With PET-OMat-S (machine-learned potential), we obtain for orthorhombic anhydrous sodium sulfate (Na2SO4) in Cmcm a lowest optical phonon at the zone centre (negative if imaginary) of 27.09 cm⁻¹.

With GW (G0W0@PBE), we obtain for beta-YDS in C2/m a calculated smallest direct gap of 6.864 eV.

With Stillinger-Weber (force field), we obtain for wurtzite zinc(II) sulfide in P63mc a lowest optical phonon at the zone centre (negative if imaginary) of 84.93 cm⁻¹.

Calculations on orthorhombic V2Se5 in Pbam (P = 3 GPa) with PBEsol yield a volume of 20.9 Å³ per atom.

Calculations on cubic LuPtBi in P-43m with PBEsol yield an energy relative to the F-43m order of 251.0 meV/atom.

With PBE0, we obtain for hexagonal CaScNH2 in P-6m2 a calculated band gap of 2.44 eV.

Calculations on monoclinic Ta2VC3 in C2/c with r2SCAN yield a density of 11.78 g/cm³, a mean distance to the nearest neighbour of 2.136 Å, a lattice constant a of 5.359 Å, a lattice constant b of 9.324 Å, a lattice constant c of 5.365 Å and a β of the conventional cell of 109.3 °.

With SevenNet-0 (machine-learned potential), we obtain for Sc4O3Se3 in P2/m a lowest optical phonon at the zone centre (negative if imaginary) of -96.13 cm⁻¹.

With WC, we obtain for orthorhombic CSi7 in Amm2 a density of states within about 0.2 eV of the Fermi level of 0.089 states/eV per atom.

Calculations on BiVSe4 in P-6m2 with LDA yield a net moment of 0.11 μB per atom.

With HSE06, we obtain for rhombohedral BiMn2ScO6 in R3 (under biaxial strain of -0.8% in the (0001) plane) a net moment of 0.80 μB per atom.

With PBEsol, we obtain for trigonal HgZn3S3Se in P3m1 (uniaxial ε_[1-100] = +3%, ε_⊥ = 0) a mean electron mass of 0.10 electron masses.

Calculations on orthorhombic TaNbSb2 in Imm2 (under biaxial strain of +1.6% in the (100) plane) with PBEsol yield a volume of 20.9 Å³ per atom.

Calculations on LuTaO4 in Cmmm with r2SCAN (remark: doubtful) yield a mean electron mass of 0.96 electron masses.

With r2SCAN+D3(BJ), we obtain for rhombohedral PbHgTe2 in R3m (remark: doubtful: it includes the strain energy of another functional's geometry) an energy of formation of -0.16 eV per atom.

Calculations on RuMnO4 in Pmmm with PBEsol yield a net moment of 0.01 μB per atom.